Calculated properties

PBEsol+D3 run on AgCu3O2 (P2, #3) (remark: doubtful: the gap is so narrow that the bands may be inverted) finished: CBM effective mass = 0.93 m_0
LDA run on ordered AlAs0.25Sb0.75 (P3m1, #156) (remark: doubtful: the gap is so narrow that the bands may be inverted) finished: CBM effective mass = 0.11 m_0
GGA-PBEsol run on SnCdHgZnS4 (Pm, #6) (remark: doubtful) finished: CBM effective mass = 0.41 m_0
GGA-PBEsol run on RbScMgBr6 (P312, #149) (remark: doubtful) finished: CBM effective mass = 2.65 m_0
GGA-PBEsol run on GaTaO4 (gallium tantalate) (Cmmm, #65) finished: CBM effective mass = 0.60 m_0
LDA run on RbKZn2P2 (P-3m1) finished: CBM effective mass = 0.39 m_0
LDA run on CsCuSe (Cmcm, #63) finished: CBM effective mass = 0.51 m_0
r²SCAN run on Ag2InAlSeS3 (P1) finished: CBM effective mass = 0.18 m_0